Computed values

With r²SCAN+D3(BJ), we obtain for a 2D slab of 2H-NbSe2 (1L nanosheet) an average nearest-neighbour interatomic distance of 2.601 angstrom, an out-of-plane distance between the outermost atoms of 3.325 angstrom and an a of 3.465 angstrom. With DFT (PBE), we obtain for the (110) surface of β-cristobalite SiO2 [I-42d] (12.5 Å film) an average nearest-neighbour interatomic distance of 1.605 angstrom, a slab thickness d between the centres of the outermost atoms of 11.93 angstrom and a separation of the closest pair of atoms of 1.526 angstrom. With DFT (PBE), we obtain for the SnSe2 (10-11) surface [P6_222] (10.1 Å thin film) (remark: doubtful: the cells may differ in a second way, such as a distortion that only some of them made, so their differences needn't come from the stated change) an average nearest-neighbour interatomic distance of 2.538 angstrom and a slab thickness d between the centres of the outermost atoms of 7.730 angstrom. With r2SCAN meta-GGA, we obtain for the BiSnCuAu (11-20) surface [P3m1] (4.4 Å thin film) an average nearest-neighbour interatomic distance of 2.588 angstrom, a slab thickness d between the centres of the outermost atoms of 2.678 angstrom and a separation of the closest pair of atoms of 2.549 angstrom. Calculations on the Hf4N3 (100) surface [I4/mmm] (4.5 Å thin film) with r2SCAN meta-GGA yield an average nearest-neighbour interatomic distance of 2.225 angstrom, a slab thickness d between the centres of the outermost atoms of 2.522 angstrom and a separation of the closest pair of atoms of 2.183 angstrom. With DFT (PBE), we obtain for a thin (001)-oriented layer of AgBaO2 (thickness ≈ 9 Å, indices referred to the ordered cell, Mg substituted for the outermost Ba) an average nearest-neighbour interatomic distance of 2.080 angstrom, an out-of-plane distance between the outermost atoms of 6.944 angstrom and a substituent–host NN distance in the slab of 1.928 angstrom. Calculations on a 2D slab of graphite (C) [P6_3/mmc] (1L nanosheet) with r²SCAN+rVV10 yield an average nearest-neighbour interatomic distance of 1.418 angstrom, an out-of-plane distance between the outermost atoms of 0.000 angstrom and an a of 2.456 angstrom. Calculations on the Ga3In2As5 (11-20) surface [R3m] (8.2 Å thin film) with DFT (PBEsol) yield an average nearest-neighbour interatomic distance of 2.475 angstrom, a slab thickness d between the centres of the outermost atoms of 7.088 angstrom and a separation of the closest pair of atoms of 2.426 angstrom. Calculations on the (010) surface of Ga2Al2P3As [Cm] (5.9 Å film) with r2SCAN meta-GGA yield an average nearest-neighbour interatomic distance of 2.349 angstrom, a slab thickness d between the centres of the outermost atoms of 4.464 angstrom and a separation of the closest pair of atoms of 2.312 angstrom. Calculations on the Ni2GeSi (001) surface [P2_1] (13.8 Å thin film) with DFT (PBEsol) yield an average nearest-neighbour interatomic distance of 2.310 angstrom, a slab thickness d between the centres of the outermost atoms of 13.10 angstrom and a separation of the closest pair of atoms of 2.187 angstrom. With DFT (PBEsol), we obtain for the GeSiO4 (100) surface [Pmn2_1] (5.6 Å thin film) an average nearest-neighbour interatomic distance of 1.725 angstrom, a slab thickness d between the centres of the outermost atoms of 5.950 angstrom and a separation of the closest pair of atoms of 1.680 angstrom. Calculations on the (11-20) surface of MoP [P-6m2] (6.5 Å film) with DFT (PBE) yield an average nearest-neighbour interatomic distance of 2.414 angstrom, a slab thickness d between the centres of the outermost atoms of 5.121 angstrom and a separation of the closest pair of atoms of 2.379 angstrom. With DFT (PBEsol), we obtain for the WZrC2 (11-20) surface [P-6m2] (6.1 Å thin film) an average nearest-neighbour interatomic distance of 2.079 angstrom, a slab thickness d between the centres of the outermost atoms of 4.819 angstrom and a separation of the closest pair of atoms of 1.974 angstrom. Calculations on a 2D slab of TaZrHf2Se8 [C2/m] (1L nanosheet) with PBE+D3(BJ) yield an average nearest-neighbour interatomic distance of 2.640 angstrom, an out-of-plane distance between the outermost atoms of 3.258 angstrom, an a of 3.656 angstrom and a unit-cell parameter b of 12.68 angstrom. With DFT (PBEsol), we obtain for the Fe2MoB4 (001) surface [Immm] (6.3 Å thin film) an average nearest-neighbour interatomic distance of 1.942 angstrom, a slab thickness d between the centres of the outermost atoms of 4.561 angstrom and a separation of the closest pair of atoms of 1.796 angstrom. Calculations on the AlGaBAs3 (11-20) surface [P3m1] (9.6 Å thin film) with r2SCAN meta-GGA yield an average nearest-neighbour interatomic distance of 2.243 angstrom, a slab thickness d between the centres of the outermost atoms of 8.480 angstrom and a separation of the closest pair of atoms of 2.032 angstrom. Calculations on a 2D slab of MoTaS4 [C2/m] (2 layers thick) with PBE+D3(BJ) yield an average nearest-neighbour interatomic distance of 2.422 angstrom, an out-of-plane distance between the outermost atoms of 9.119 angstrom and an average spacing between neighboring layers of 5.976 angstrom. Calculations on the TaSiC2 (11-20) surface [R3m] (4.8 Å thin film) with DFT (PBEsol) yield an average nearest-neighbour interatomic distance of 1.888 angstrom, a slab thickness d between the centres of the outermost atoms of 3.369 angstrom and a separation of the closest pair of atoms of 1.812 angstrom. With DFT (PBEsol), we obtain for the KO4Cl (001) surface [Pnma] (7.3 Å thin film) an average nearest-neighbour interatomic distance of 1.685 angstrom, a slab thickness d between the centres of the outermost atoms of 6.450 angstrom and a separation of the closest pair of atoms of 1.444 angstrom. Calculations on a (11-20) slab of pilsenite (Bi4Te3) (11.1 Å thin film) with DFT (PBE) yield an average nearest-neighbour interatomic distance of 3.028 angstrom, a slab thickness d between the centres of the outermost atoms of 8.971 angstrom and a separation of the closest pair of atoms of 2.934 angstrom. Calculations on the V2Nb3N5 (010) surface [Amm2] (21.4 Å thin film) with DFT (PBEsol) yield an average nearest-neighbour interatomic distance of 2.111 angstrom, a slab thickness d between the centres of the outermost atoms of 19.86 angstrom and a separation of the closest pair of atoms of 2.034 angstrom. With DFT (PBE), we obtain for the HgSr (110) surface [Pm-3m] (8.5 Å thin film) an average nearest-neighbour interatomic distance of 3.414 angstrom, a slab thickness d between the centres of the outermost atoms of 5.653 angstrom and a separation of the closest pair of atoms of 3.364 angstrom. Calculations on the AlNi (001) surface [Pmmn] (10.2 Å thin film) with DFT (PBE) yield an average nearest-neighbour interatomic distance of 2.447 angstrom, a slab thickness d between the centres of the outermost atoms of 8.447 angstrom and a separation of the closest pair of atoms of 2.440 angstrom. With r²SCAN+rVV10, we obtain for a 2D slab of Mo3WO12 [Amm2] (1L nanosheet) an average nearest-neighbour interatomic distance of 1.794 angstrom, an out-of-plane distance between the outermost atoms of 6.363 angstrom, an a of 3.749 angstrom and a unit-cell parameter b of 7.440 angstrom. With r²SCAN+D3(BJ), we obtain for a sheet of HfSSe [C2/m] (1 layer) an average nearest-neighbour interatomic distance of 2.574 angstrom, an out-of-plane distance between the outermost atoms of 3.171 angstrom, an a of 3.691 angstrom and a unit-cell parameter b of 6.380 angstrom. With DFT (PBE), we obtain for the TaS (11-20) surface [P-6m2] (4.9 Å thin film) an average nearest-neighbour interatomic distance of 2.501 angstrom, a slab thickness d between the centres of the outermost atoms of 3.788 angstrom and a separation of the closest pair of atoms of 2.470 angstrom. Calculations on the IrNbTa2 (110) surface [Fm-3m] (6.8 Å thin film) with r2SCAN meta-GGA yield an average nearest-neighbour interatomic distance of 2.722 angstrom, a slab thickness d between the centres of the outermost atoms of 4.669 angstrom and a separation of the closest pair of atoms of 2.662 angstrom. With PBE+D3(BJ), we obtain for a 2D slab of Ge2CO2 [I-4m2] (5 layers thick) an average nearest-neighbour interatomic distance of 1.846 angstrom, an out-of-plane distance between the outermost atoms of 29.07 angstrom and an average spacing between neighboring layers of 6.220 angstrom. With r2SCAN meta-GGA, we obtain for the wurtzite InP (11-20) surface (6.2 Å thin film) an average nearest-neighbour interatomic distance of 2.525 angstrom, a slab thickness d between the centres of the outermost atoms of 4.561 angstrom and a separation of the closest pair of atoms of 2.496 angstrom. Calculations on a 2D slab of MoPI [P6_3mc] (5 layers thick) with PBE+D3(BJ) yield an average nearest-neighbour interatomic distance of 2.550 angstrom, an out-of-plane distance between the outermost atoms of 28.32 angstrom and an average spacing between neighboring layers of 6.202 angstrom. With PBE+D3(BJ), we obtain for a 2D slab of 3R-MoS2 (1L nanosheet) an average nearest-neighbour interatomic distance of 2.403 angstrom, an out-of-plane distance between the outermost atoms of 3.137 angstrom and an a of 3.152 angstrom. With DFT (PBEsol), we obtain for a thin (100)-oriented layer of CoFe4 (film thickness ~11 Å, {211}-oriented with respect to the parent cubic axes, Ru in place of the outermost Fe) an average nearest-neighbour interatomic distance of 2.400 angstrom, an out-of-plane distance between the outermost atoms of 10.45 angstrom and a substituent–host NN distance in the slab of 2.416 angstrom.